According to PBEsol on rescaled r²SCAN geometries, an isolated 0.64 nm thick (110) slab of cubic AlIr [Pm-3m, no. 221] (slab of 3 atomic layers, ordered O adlayer (7.9 atoms/nm²) on the top surface) (remark: this method missed its lab check on elements' work functions) has a work function (mean of the top and bottom faces) of 5.51 eV.